Relaxed structures from a DFT study of aniline adsorbed on hydroxylated α-Al2O3(0001), with 5.1 terminal OH and 5.1 bridging OH per nm²

They can include metastable forms and reference structures, such as a clean host or a free molecule. Learned potentials proposed many of the starting structures, and made any amorphous part.

A slab (Al56H28O98), relaxed in r2SCAN+rVV10 with the first 56 atoms held:
182
Lattice="12.5758 0 0 -6.2879 10.891 0 0 0 29" pbc="T T F"
H 12.078 0.426 5.001
H 7.579 1.984 5.002
H 3.086 3.545 5.004
H -1.402 5.098 5.001
H 6.686 6.653 5.001
H 2.189 8.203 5
H -2.3 9.76 5
O 7.993 1.371 5.608
O 3.509 2.935 5.607
O -0.982 4.489 5.608
O 7.103 6.043 5.608
O 2.608 7.595 5.608
O -1.886 9.149 5.608
O 6.199 10.703 5.608
H 1.772 1.181 7.071
H 9.855 2.739 7.071
H 5.361 4.297 7.069
H 0.868 5.855 7.068
H -3.622 7.409 7.069
H 4.464 8.963 7.069
H -0.028 10.52 7.068
Al 7.934 1.521 7.303
Al 3.443 3.078 7.303
Al -1.048 4.633 7.303
Al 7.036 6.189 7.303
Al 2.545 7.744 7.303
Al -1.947 9.3 7.302
Al 6.138 10.855 7.303
O 1.209 1.086 7.858
O 9.293 2.642 7.858
O 4.803 4.198 7.859
O 0.311 5.755 7.858
O -4.18 7.31 7.858
O 3.904 8.866 7.857
O -0.588 10.422 7.856
O 10.981 0.625 8.012
O 3.784 1.529 8.037
O 6.489 2.181 8.012
O -0.707 3.085 8.038
O 1.997 3.737 8.011
O 7.378 4.64 8.038
O -2.493 5.293 8.012
O 2.887 6.196 8.038
O 5.591 6.848 8.012
O -1.605 7.752 8.038
O 1.1 8.405 8.012
O 6.479 9.307 8.038
O -3.392 9.96 8.012
O 1.988 10.864 8.038
Al 5.336 1.127 8.858
Al 0.845 2.683 8.858
Al 8.929 4.239 8.858
Al 4.438 5.795 8.858
Al -0.054 7.351 8.858
Al -4.545 8.906 8.858
Al 3.539 10.462 8.858
Al 2.733 0.519 9.201
Al 10.819 2.076 9.204
Al 6.32 3.634 9.199
Al 1.833 5.19 9.2
Al -2.659 6.746 9.201
Al 5.426 8.301 9.206
Al 0.938 9.852 9.206
O 4.307 0.072 10.097
O 6.75 0.543 10.13
O 9.612 0.966 10.149
O -0.189 1.629 10.109
O 2.249 2.092 10.114
O 5.116 2.511 10.126
O 7.894 3.194 10.097
O 10.336 3.663 10.126
O 0.616 4.075 10.125
O 3.403 4.75 10.088
O 5.85 5.225 10.12
O 8.703 5.634 10.142
O -1.089 6.307 10.096
O 1.353 6.775 10.125
O 4.219 7.196 10.137
O 6.996 7.866 10.105
O -3.137 8.325 10.132
O -0.273 8.743 10.143
O 2.515 9.415 10.108
O 4.954 9.89 10.148
O -4.763 10.298 10.151
Al 8.065 1.561 10.949
Al 3.572 3.112 10.939
Al -0.908 4.681 10.939
Al 12.57 0 10.984
Al 7.162 6.236 10.958
Al 2.681 7.776 10.964
Al -1.81 9.334 10.956
Al 8.985 4.159 11.447
Al 5.405 1.028 11.459
Al 0.909 2.583 11.451
Al 4.5 5.696 11.458
Al 0.026 7.25 11.47
Al -4.481 8.814 11.469
Al 3.618 10.364 11.474
O 2.213 3.571 12.244
O 4.712 4.042 12.24
O 8.373 0.077 12.289
O 11.232 0.51 12.332
O 3.87 1.62 12.264
O 6.734 2.036 12.285
O 9.152 2.526 12.307
O -0.636 3.181 12.265
O 7.452 4.744 12.283
O -2.266 5.16 12.281
O 0.197 5.62 12.313
O 2.971 6.329 12.255
O 5.819 6.712 12.297
O 8.263 7.182 12.326
O -1.519 7.85 12.287
O 1.341 8.28 12.295
O 6.566 9.423 12.306
O -3.146 9.818 12.293
O -0.702 10.29 12.331
O 1.089 0.965 12.351
O 3.798 8.747 12.356
Al 2.681 0.514 13.21
Al 10.707 2.106 13.159
Al 6.238 3.63 13.196
Al -2.747 6.742 13.22
Al 0.871 9.849 13.224
Al 1.814 5.164 13.273
Al 5.36 8.295 13.25
Al 3.654 3.061 13.522
Al -0.865 4.594 13.514
Al 8.137 1.471 13.554
Al 7.203 6.123 13.566
Al 2.765 7.684 13.571
Al -1.737 9.242 13.56
Al -6.207 10.84 13.619
O 3.203 4.582 14.322
O 7.002 0.414 14.42
O 9.721 1.095 14.381
O 2.558 1.942 14.416
O 5.207 2.617 14.354
O -2.004 3.522 14.389
O 0.627 4.216 14.385
O 6.043 5.081 14.43
O 8.768 5.73 14.388
O 1.589 6.665 14.413
O -2.895 8.193 14.421
O -0.189 8.846 14.416
O -4.649 10.388 14.402
O -1.243 6.179 14.526
O 4.299 7.249 14.454
O 6.857 7.728 14.546
O 5.21 9.769 14.452
O 7.771 3.063 14.565
O 2.404 9.302 14.562
O -2.087 10.835 14.565
O -0.122 1.554 14.809
Al 4.445 5.56 15.041
Al 5.545 1.083 15.102
Al 1.234 2.782 15.079
Al 9.125 4.181 15.104
Al 0.132 7.271 15.102
Al -4.353 8.829 15.121
Al 3.752 10.436 15.123
H 7.168 2.993 15.324
H -1.772 6.059 15.331
H 6.258 7.607 15.299
H 1.844 9.197 15.346
H -2.68 10.756 15.329
H -0.894 1.616 15.39
O 1.86 3.522 16.705
H 2.779 3.983 16.655
O 4.05 5.111 16.702
O 5.502 1.233 16.804
O 9.111 4.338 16.807
O 0.088 7.092 16.807
O -4.461 8.889 16.827
O 3.617 10.574 16.823
H 1.292 4.257 16.983
H 6.025 0.684 17.386
H 9.392 3.645 17.403
H 4.681 5.039 17.418
H -0.401 7.651 17.407
H -4.099 8.205 17.389
H 4.074 9.989 17.426

A slab (Al56H28O98), relaxed in r2SCAN+rVV10 with the first 56 atoms held:
182
Lattice="12.5758 0 0 -6.2879 10.891 0 0 0 29" pbc="T T F"
H 12.078 0.426 5.001
H 7.579 1.984 5.002
H 3.086 3.545 5.004
H -1.402 5.098 5.001
H 6.686 6.653 5.001
H 2.189 8.203 5
H -2.3 9.76 5
O 7.993 1.371 5.608
O 3.509 2.935 5.607
O -0.982 4.489 5.608
O 7.103 6.043 5.608
O 2.608 7.595 5.608
O -1.886 9.149 5.608
O 6.199 10.703 5.608
H 1.772 1.181 7.071
H 9.855 2.739 7.071
H 5.361 4.297 7.069
H 0.868 5.855 7.068
H -3.622 7.409 7.069
H 4.464 8.963 7.069
H -0.028 10.52 7.068
Al 7.934 1.521 7.303
Al 3.443 3.078 7.303
Al -1.048 4.633 7.303
Al 7.036 6.189 7.303
Al 2.545 7.744 7.303
Al -1.947 9.3 7.302
Al 6.138 10.855 7.303
O 1.209 1.086 7.858
O 9.293 2.642 7.858
O 4.803 4.198 7.859
O 0.311 5.755 7.858
O -4.18 7.31 7.858
O 3.904 8.866 7.857
O -0.588 10.422 7.856
O 10.981 0.625 8.012
O 3.784 1.529 8.037
O 6.489 2.181 8.012
O -0.707 3.085 8.038
O 1.997 3.737 8.011
O 7.378 4.64 8.038
O -2.493 5.293 8.012
O 2.887 6.196 8.038
O 5.591 6.848 8.012
O -1.605 7.752 8.038
O 1.1 8.405 8.012
O 6.479 9.307 8.038
O -3.392 9.96 8.012
O 1.988 10.864 8.038
Al 5.336 1.127 8.858
Al 0.845 2.683 8.858
Al 8.929 4.239 8.858
Al 4.438 5.795 8.858
Al -0.054 7.351 8.858
Al -4.545 8.906 8.858
Al 3.539 10.462 8.858
Al 2.732 0.52 9.203
Al 10.817 2.076 9.203
Al 6.325 3.632 9.203
Al 1.834 5.188 9.202
Al -2.658 6.744 9.202
Al 5.427 8.3 9.203
Al 0.936 9.856 9.202
O 4.305 0.079 10.097
O 6.746 0.548 10.128
O 9.607 0.964 10.141
O -0.187 1.635 10.098
O 2.254 2.104 10.127
O 5.116 2.52 10.139
O 7.897 3.191 10.098
O 10.338 3.66 10.127
O 0.624 4.076 10.139
O 3.406 4.747 10.097
O 5.848 5.216 10.129
O 8.708 5.632 10.14
O -1.086 6.303 10.097
O 1.356 6.772 10.127
O 4.218 7.188 10.141
O 6.999 7.859 10.099
O -3.136 8.328 10.129
O -0.274 8.744 10.14
O 2.508 9.414 10.098
O 4.949 9.884 10.13
O -4.765 10.299 10.141
Al 12.561 0.005 10.957
Al 8.069 1.56 10.954
Al 3.578 3.116 10.953
Al -0.915 4.673 10.953
Al 7.171 6.228 10.955
Al 2.679 7.784 10.954
Al -1.812 9.339 10.955
Al 5.406 1.031 11.462
Al 0.913 2.588 11.462
Al 8.997 4.142 11.462
Al 4.507 5.698 11.462
Al 0.015 7.254 11.461
Al -4.476 8.811 11.462
Al 3.609 10.366 11.462
O 8.359 0.07 12.275
O 11.221 0.489 12.291
O 1.084 0.957 12.32
O 3.867 1.626 12.272
O 6.729 2.043 12.288
O 9.171 2.511 12.319
O -0.627 3.182 12.275
O 2.238 3.601 12.286
O 4.681 4.069 12.321
O 7.46 4.738 12.279
O -2.256 5.156 12.286
O 0.187 5.624 12.316
O 2.969 6.293 12.278
O 5.831 6.712 12.29
O 8.272 7.181 12.32
O -1.523 7.851 12.276
O 1.339 8.266 12.286
O 3.782 8.735 12.319
O 6.561 9.408 12.278
O -3.152 9.824 12.289
O -0.709 10.291 12.32
Al 2.657 0.516 13.216
Al 10.74 2.073 13.22
Al 6.252 3.624 13.224
Al 1.757 5.182 13.22
Al -2.731 6.738 13.22
Al 5.353 8.297 13.22
Al 0.863 9.848 13.221
Al 8.141 1.462 13.553
Al 3.646 3.02 13.55
Al -0.847 4.575 13.55
Al 7.237 6.134 13.553
Al 2.749 7.688 13.553
Al -1.741 9.246 13.554
Al -6.236 10.806 13.558
O 6.985 0.413 14.405
O 9.692 1.056 14.381
O 2.493 1.966 14.397
O 5.194 2.614 14.377
O -2.003 3.527 14.405
O 0.702 4.171 14.373
O 6.087 5.082 14.411
O 8.787 5.73 14.381
O 1.596 6.637 14.408
O 4.299 7.283 14.383
O -2.894 8.193 14.407
O -0.193 8.837 14.381
O 5.19 9.75 14.41
O -4.684 10.395 14.379
O 2.378 9.284 14.549
O -0.308 1.51 14.58
O 7.773 3.054 14.561
O 3.277 4.611 14.566
O -1.213 6.169 14.55
O 6.874 7.731 14.566
O -2.107 10.84 14.566
Al 5.541 1.071 15.117
Al 1.057 2.633 15.121
Al 9.129 4.18 15.119
Al 4.634 5.734 15.116
Al 0.145 7.288 15.115
Al -4.339 8.85 15.115
Al 3.739 10.398 15.119
H 1.837 9.183 15.349
H 11.688 1.428 15.355
H 7.242 2.922 15.364
H 2.726 4.5 15.359
H -1.749 6.054 15.352
H 6.312 7.632 15.352
H -2.67 10.742 15.352
O 5.494 1.234 16.811
O 1.085 2.841 16.808
O 9.151 4.189 16.818
O 4.577 5.882 16.813
O 0.034 7.403 16.81
O -4.396 8.98 16.812
O 3.621 10.481 16.812
H 5.956 0.654 17.414
H 1.475 2.223 17.423
H 8.64 4.762 17.384
H 4.86 5.204 17.424
H 0.44 6.781 17.413
H -3.858 8.468 17.413
H 4.053 9.883 17.42
